## α-cristobalite SiO₂(101) surface with 4.9 single silanol groups per nm², N atom (in C12H34HfN4; bonded to H, 2 C and Hf; donating an H bond to O; N-C 1.48 Å, N-Hf 2.30 Å) of reacted Hf(NEtMe)4 (turned into C12H34HfN4 (with H2 from the slab, on O)), areal coverage of 0.61 per square nanometer
HSE06 ΔSCF on r2SCAN+rVV10 geometries results
remark: not checked against measurements; other products may be lower
ΔBE(N 1s) relative to N bonded to 2 C and 1 Hf in Hf(NEtMe)4(g): 2.40 eV

## OH⁻ formation from gaseous GaF(OH) by electron-induced ion-pair dissociation, leaving GaF⁺
CCSD(T)//ωB97X-D3(BJ) results
remark: not checked against measurements
reaction threshold energy from thermochemistry at 0 K: 10.74 eV

## clean Si(001)-2×1, band of the antisymmetric Si-H stretch of SiH2 bonded to C and Si (one mode per cell) at the reacting site after the step Si2H6(g) → Si2H5* + H* (at the two atoms of one dimer (bare Si and bare C)), 2.4 nm² cell
DFT-PBEsol results
remark: not checked against measurements; the product may have lower forms
IR intensity per cell with the field normal to the surface: 0.4 km/mol

## a-InGaZnO₄ at a low density of 5.53 g/cm³, O atom (neighbours Ga at 1.85 Å (which has 3 O), Zn at 1.94 Å (4 O), In at 2.12 Å (6 O); 2.89 Å from the defect) at an O vacancy (charge 0; the missing O was bonded to 1 In, 1 Ga and 1 Zn; nearest metals Ga at 1.6 Å, In at 1.8 Å, Zn at 1.9 Å, Zn at 3.1 Å and Zn at 3.1 Å)
DFT-r2SCAN results
remark: not checked against measurements; a learned potential made the glass; includes a lasting rearrangement of the glass; with the core hole its sign may differ
initial-state O 1s core-level binding energy shift relative to the O average in the defect-free film: -0.36 eV
initial-state contribution to the O 1s binding energy shift, referenced to the same atom with no defect present: -0.75 eV